Calculations on interstitial O next to interstitial O in cubic yttrium sesquioxide (space group Ia3̄) (charge 0, atom: Y with 8 O at 2.22 to 2.46 Å, 2.2 Å from the defect) with r2SCAN yield a ground-state Bader charge of Y of 2.21 e and a defect-induced change in the Bader charge on yttrium of 0.01 e.